{"compound": "clean Mo(110)", "system": "ordered monolayer of the amine C10H6F17N (R-NH2 → RNH2*, R = 1H,1H,2H,2H-perfluorodecyl), 2.86 molecules/nm², 1 per cell", "method": "BEEF-vdW on rev-vdW-DF2 geometries", "remark": "not checked against measurements", "reaction energy per molecule (from the uncoated surface and the gas, negative if favourable) [eV]": -1.72, "work function of the uncoated surface [eV]": 4.79}
{"compound": "clean Cu(111)", "system": "ordered monolayer of the phosphonic acid C11H26NO3P (R-PO(OH)2 → RPO3H* + ½ H2, R = 11-aminoundecyl), 3.64 molecules/nm², 1 per cell", "method": "BEEF-vdW on rev-vdW-DF2 geometries", "remark": "not checked against measurements", "reaction energy per molecule (from the uncoated surface and the gas, negative if favourable) [eV]": -1.48, "work function of the uncoated surface [eV]": 4.99}
{"compound": "clean W(110)", "system": "ordered monolayer of the sulfonic acid C12H26O3S (R-SO3H → RSO3* + ½ H2, R = dodecyl), 3.54 molecules/nm², 1 per cell", "method": "BEEF-vdW on rev-vdW-DF2 geometries", "remark": "not checked against measurements", "reaction energy per molecule (from the uncoated surface and the gas, negative if favourable) [eV]": -2.79, "work function of the uncoated surface [eV]": 5.06}
{"compound": "clean Ta(110)", "system": "ordered monolayer of the carboxylic acid C9H18O2 (R-COOH → RCOO* + ½ H2, R = octyl), 4.35 molecules/nm², 1 per cell", "method": "optB88-vdW on rev-vdW-DF2 geometries", "remark": "not checked against measurements; a carboxylate has bent over, and binds through its carbon too", "reaction energy per molecule (from the uncoated surface and the gas, negative if favourable) [eV]": -4.18}
{"compound": "clean (100) facet of TiN", "system": "ordered monolayer of the alkyne C6H10 (R-C≡CH → RCC* + ½ H2, R = butyl), 4.48 molecules/nm², 2 per cell", "method": "BEEF-vdW on rev-vdW-DF2 geometries", "remark": "not checked against measurements", "reaction energy per molecule (from the uncoated surface and the gas, negative if favourable) [eV]": -0.39, "work function of the uncoated surface [eV]": 3.14}
{"compound": "Si(100)-(2×1), with one H on each dimer atom", "system": "ordered monolayer of the alkene C13H27N (Si-H* + R-CH=CH2 → Si-CH2CH2R*, R = 11-aminoundecyl), 3.38 molecules per nm², 2 per cell", "method": "optB88-vdW on rev-vdW-DF2 geometries", "remark": "not checked against measurements", "reaction energy per molecule (from the uncoated surface and the gas, negative if favourable) [eV]": -2.85}
{"compound": "clean Ag(111)", "system": "ordered monolayer of the phosphonic acid C12H27O3P (R-PO(OH)2 → RPO3H* + ½ H2, R = dodecyl), 4.63 molecules/nm², 1 per cell", "method": "optB88-vdW on rev-vdW-DF2 geometries", "remark": "not checked against measurements", "reaction energy per molecule (from the uncoated surface and the gas, negative if favourable) [eV]": -2.54}
{"compound": "clean Co(0001)", "system": "ordered monolayer of the sulfonic acid C18H38O3S (R-SO3H → RSO3* + ½ H2, R = octadecyl), 3.17 molecules/nm², 1 per cell", "method": "r²SCAN+rVV10 on rev-vdW-DF2 geometries", "remark": "not checked against measurements", "reaction energy per molecule (from the uncoated surface and the gas, negative if favourable) [eV]": -2.79, "work function of the uncoated surface [eV]": 5.12}
{"compound": "clean Ru(0001)", "system": "ordered monolayer of the carboxylic acid C7H6O2 (R-COOH → RCOO* + ½ H2, R = phenyl), 3.17 molecules/nm², 1 per cell", "method": "rev-vdW-DF2", "remark": "not checked against measurements", "reaction energy per molecule (from the uncoated surface and the gas, negative if favourable) [eV]": -1.59, "reaction energy per area (from the uncoated surface and the gas, negative if favourable) [eV/nm²]": -5.1, "work function of the uncoated surface [eV]": 5.35}
{"compound": "adsorbate-free monoclinic WO3(001) surface", "system": "ordered monolayer of the thiol C6H5F9S (R-SH → RS* + H*, R = 1H,1H,2H,2H-perfluorohexyl, H* on a surface anion), 1.84 molecules/nm², 1 per cell", "method": "BEEF-vdW on rev-vdW-DF2 geometries", "remark": "not checked against measurements; protons moved, so the layer isn't quite the equation's product", "reaction energy per molecule (from the uncoated surface and the gas, negative if favourable) [eV]": -0.99}
{"compound": "clean (111) facet of Cu2O", "system": "ordered monolayer of the carboxylic acid C19H38O2 (R-COOH → RCOO* + H*, R = octadecyl, H* on a surface anion), 4.84 molecules/nm², 3 per cell", "method": "r²SCAN+rVV10 on rev-vdW-DF2 geometries", "remark": "not checked against measurements; a non-stoichiometric surface may be more stable; not every molecule is bonded to the surface; protons moved, so the layer isn't quite the equation's product; includes a rearrangement of the surface", "reaction energy per molecule (from the uncoated surface and the gas, negative if favourable) [eV]": -2.89}
{"compound": "α-cristobalite SiO2(101) slab with a single-silanol surface coverage of 4.9 per nm²", "system": "ordered monolayer of the aminosilane C15H35NOSi (O-H* + R-SiMe2(NMe2) → O-SiMe2R* + HNMe2, R = 11-hydroxyundecyl), 2.45 molecules/nm², 2 per cell", "method": "optB88-vdW on rev-vdW-DF2 geometries", "remark": "not checked against measurements", "reaction energy per molecule (from the uncoated surface and the gas, negative if favourable) [eV]": -2.03}
{"compound": "clean Au(111)", "system": "ordered monolayer of the thiol C10H5F17S (R-SH → RS* + ½ H2, R = 1H,1H,2H,2H-perfluorodecyl), 2.75 molecules/nm², 1 per cell", "method": "optB88-vdW on rev-vdW-DF2 geometries", "remark": "not checked against measurements; without the metal adatoms that real thiolates bind; without the herringbone reconstruction", "reaction energy per molecule (from the uncoated surface and the gas, negative if favourable) [eV]": -1.70}
{"compound": "TiO2(101) (anatase, clean surface)", "system": "ordered monolayer of the alcohol C18H38O (R-OH → RO* + H*, R = octadecyl, H* on a surface anion), 5.17 molecules/nm², 2 per cell", "method": "rev-vdW-DF2", "remark": "not checked against measurements; protons moved, so the layer isn't quite the equation's product", "reaction energy per molecule (from the uncoated surface and the gas, negative if favourable) [eV]": -2.43, "reaction energy per area (from the uncoated surface and the gas, negative if favourable) [eV/nm²]": -12.5}
{"compound": "clean Ir(111)", "system": "ordered monolayer of the thiol C12H26S (R-SH → RS* + ½ H2, R = dodecyl), 5.24 molecules/nm², 1 per cell", "method": "BEEF-vdW on rev-vdW-DF2 geometries", "remark": "not checked against measurements; a thicker slab probably binds a little more strongly", "reaction energy per molecule (from the uncoated surface and the gas, negative if favourable) [eV]": -2.11}
{"compound": "adsorbate-free monoclinic ZrO2(-111) surface", "system": "ordered monolayer of the phosphonic acid C4H11O3P (R-PO(OH)2 → RPO3H* + H*, R = butyl, H* on a surface anion), 4.51 molecules/nm², 2 per cell", "method": "r²SCAN+rVV10 on rev-vdW-DF2 geometries", "remark": "not checked against measurements; a proton has passed between the heads, so the equation gives their average form", "reaction energy per molecule (from the uncoated surface and the gas, negative if favourable) [eV]": -3.12}
{"compound": "adsorbate-free monoclinic HfO2(001) surface", "system": "ordered monolayer of the carboxylic acid C7H6O2 (R-COOH → RCOO* + H*, R = phenyl, H* on a surface anion), 3.79 molecules/nm², 2 per cell", "method": "optB88-vdW on rev-vdW-DF2 geometries", "remark": "not checked against measurements; includes a rearrangement of the surface", "reaction energy per molecule (from the uncoated surface and the gas, negative if favourable) [eV]": -2.92}
{"compound": "clean alpha-Al2O3 (0001)", "system": "ordered monolayer of the carboxylic acid C12H24O2 (R-COOH → RCOO* + H*, R = undecyl, H* on a surface anion), 5.11 molecules/nm², 1 per cell", "method": "rev-vdW-DF2", "remark": "not checked against measurements", "reaction energy per molecule (from the uncoated surface and the gas, negative if favourable) [eV]": -2.97, "reaction energy per area (from the uncoated surface and the gas, negative if favourable) [eV/nm²]": -15.2}